Formula; Symmetry; Case; Method; Remark; Result
KAlMo2O8; P-3m1; +2.4% biaxial strain parallel to (0001); GGA-PBE; doubtful; me* 4.15 m_e
zinc-blende SnC; F-43m; -; SCAN; -; me* 0.08 m_e
Ge8S3Se4Te; Pm; shear strain of +3% between the [001] and [010] directions; PBE0@PBE; -; theoretical minimum direct band gap 1.648 eV
InGaScAlSe6; Cm; -; GGA-PBE; -; mean atomic volume 24.3 Å^3/atom
WS3; P4/nmm; -; r2SCAN meta-GGA; doubtful: it includes the strain energy of another functional's geometry; relative energy E_rel (reference: P6/mmm structure) -57.31 meV per atom
B4N3P; Cm; +1.5% biaxial strain parallel to (001); GFN1-xTB (tight binding); -; mean atomic volume 7.6 Å^3/atom
CsLuC2O6; C2/c; uniaxial [100] strain of +2%, laterally clamped; r2SCAN meta-GGA; -; me* 1.06 m_e
monoclinic ZrO2; -; -1.5% biaxial strain parallel to (001); GGA-PBEsol; -; "ΔE vs. the undeformed cell 6.697 meV per atom; half-trace of the in-plane stress tensor (compression negative) -6.079 GPa"
ZrBr4; P2/c; +3% biaxial strain parallel to (001); r2SCAN+D3(BJ); doubtful: the k-points may have missed a band edge, or a crossing of bands; me* 3.41 m_e
HfTiV2N4; P2/m; under biaxial strain of +3% in the (001) plane, other dimensions fixed; GFN1-xTB (tight binding); doubtful: it relaxed to a cell whose proportions differ from the given one's by over 8%; "ΔE vs. the undeformed cell 21.79 meV per atom; half-trace of the in-plane stress tensor (compression negative) 11.76 GPa"
Sn2PbSi5; Pm; +1.2% biaxial strain parallel to (001); SevenNet-0 (machine-learned potential); -; "ΔE vs. the undeformed cell 1.522 meV per atom; half-trace of the in-plane stress tensor (compression negative) 0.763 GPa"
TiSi; Cmmm; -3% uniaxial deformation along [001]; PET-OMAD-S (machine-learned potential); -; mean atomic volume 14.0 Å^3/atom